Simulation summary

At the PBE+D3(BJ) level, orthorhombic GaB3N2P2 [Imm2] (remark: doubtful) shows a hole conductivity effective mass (directional harmonic mean) of 0.470 m_e.
According to GLLB-SC, half-Heusler PtHfGe has a hole conductivity effective mass (directional harmonic mean) of 0.321 m_e.